{"compound": "a free-standing (111) film of 3 cation layers cut from cubic (Fm-3m) HfO2", "system": "bare, held to its symmetry", "method": "r2SCAN+rVV10", "remark": "not checked against measurements; keeps its phase only while its symmetry is held", "average net cation charge from Bader analysis in cation layer 1 from the surface, mean of both surfaces [e]": 2.69, "average net cation charge from Bader analysis in cation layer 2 from the surface, mean of both surfaces [e]": 2.70}
{"compound": "Pca2_1 Hf0.5Zr0.5O2 (011) slab in vacuum (8 cation layers)", "system": "Ps along c, interleaved Hf and Zr atomic layers, double-sided HF adsorption, 1 per side per 37 Å² cell", "method": "r2SCAN+rVV10", "remark": "not checked against measurements; it may have no barrier to the lower form; only metastable", "layer-averaged cation Bader charge (cation layer 1, numbered from the positive face of the polarisation) [e]": 2.64, "layer-averaged cation Bader charge (cation layer 2, numbered from the positive face of the polarisation) [e]": 2.67, "layer-averaged cation Bader charge (cation layer 3, numbered from the positive face of the polarisation) [e]": 2.66, "layer-averaged cation Bader charge (cation layer 4, numbered from the positive face of the polarisation) [e]": 2.67, "layer-averaged cation Bader charge (cation layer 5, numbered from the positive face of the polarisation) [e]": 2.67, "layer-averaged cation Bader charge (cation layer 6, numbered from the positive face of the polarisation) [e]": 2.67}